* Ti-Mo-Ga compound Ti$_4$MoGa [P4/mcc, No. 124]: WC density of states within about 0.4 eV of the Fermi level 1.275 states/eV per atom
* NbWZr2S8 [P3m1], at 0.5 GPa: r2SCAN+D3(BJ)-ATM density of states within about 0.4 eV of the Fermi level 0.323 states/eV per atom
* Ga$_{10}$N$_8$AsP [C222, No. 21]: TPSS density of states within about 0.4 eV of the Fermi level 0.062 states/eV per atom
* Ba-Ag compound BaAg$_2$ [Cmmm, No. 65]: r2SCAN+rVV10 density of states within about 0.4 eV of the Fermi level 0.421 states/eV per atom